## non-crystalline InGaZnO<sub>4</sub> formed by cooling at 3 kelvin per picosecond, O atom (bonded to 3 In and 1 Ga; 3.29 Å from the defect) at an O vacancy holding two H (charge 0; as two H on metals; the missing O was bonded to 2 In and 1 Ga; nearest metals Ga at 1.9 Å, In at 2.0 Å, In at 2.5 Å, Zn at 3.1 Å and Ga at 3.4 Å)
HSE06 on r2SCAN geometries results
remark: such values missed their lab check; a learned potential made the glass
electric quadrupole coupling constant C_Q of the O-17 nucleus: 4.38 MHz

## amorphous In-Ga-O with In:Ga = 1:1, O atom (bonded to 4 In; 3.40 Å from the defect) at interstitial H (charge +1; as a hydroxyl; nearest metals Ga at 2.4 Å, In at 2.7 Å, Ga at 3.0 Å, Ga at 3.0 Å and In at 3.1 Å)
DFT (r2SCAN) results
remark: such values missed their lab check; a learned potential made the glass
electric quadrupole coupling constant C_Q of the O-17 nucleus: 2.39 MHz
electric field gradient asymmetry parameter: 0.66

## amorphous phase of In-Ga-Zn-O with 2:1:1 cation stoichiometry, O atom (bonded to 1 In and 2 Ga at 1.80 to 2.60 Å), no defects, quench #2
HSE06 on r2SCAN geometries results
remark: such values missed their lab check; a learned potential made the glass
electric quadrupole coupling constant C_Q of the O-17 nucleus: -5.66 MHz